First-principles data

- monoclinic zirconium dioxide, H_i–Al_Zr complex, charge -1, spin 1/2, about C1 symmetry, nucleus: Zr with 7 O at 2.05 to 2.30 Å, 5.79 Å from the atom with the most spin: r²SCAN on HSE06 geometries (remark: hardly checked against measurements for such a metal; this charge is never the stable one; much of the isotropic part may be the PAW potential's error; the isotropic part is numerically unsure by about 3 MHz; the orbital term is left out, and may be large; the isotropic part lacks core polarization; in a test radical the isotropic part was over 25% off the all-electron value) isotropic component of the ⁹¹Zr hyperfine tensor -5.03 MHz
- ordered Hf0.5Zr0.5O2 (Pc), V_O–Y_Zr complex, polar orthorhombic phase, Hf and Zr in alternate (001) planes, charge 0, spin 1/2, on the O site with 1 Hf and 2 Zr at a mean 2.11 Å, about C1 symmetry, nucleus: Zr with 6 O at 2.01 to 2.25 Å, 3.59 Å from the atom with the most spin: DD-PBE0 on HSE06 geometries (remark: the isotropic part is numerically unsure by about 3 MHz; the isotropic part lacks core polarization) isotropic component of the ⁹¹Zr hyperfine tensor -37.7 MHz